Simulation summary

At the r2SCAN+rVV10 level, a surface N atom (bonded to 5 Ti, and to Hf of the adsorbate; 0.2 Å above the adsorbate-free surface's top heavy atom) beside intact adsorbed HfBr4 on bare TiN(100) (coverage 0.86 per nm²) shows a minimum bond distance r_min(N–Ti) of 2.12 Å, a maximum N–Ti bond length of 2.23 Å and a N(surface)-Hf(adsorbate) bond distance of 2.03 Å.